Simulation summary

Hf₀.₅Zr₀.₅O₂ + 6.25 at.% Y (cation basis), orthorhombic Pbca, antipolar, with 1.56% of O sites empty to balance the dopant charge (epitaxially strained to the (001) plane of the polar phase at 0% biaxial strain, in its own lowest-energy orientation, single Hf₁₅Zr₁₅Y₂O₆₃ SQS) was studied in r²SCAN+rVV10, where its volume per cation site equals 33.79 Å³ and its mean in-plane stress (positive if tensile) equals 1.6 GPa.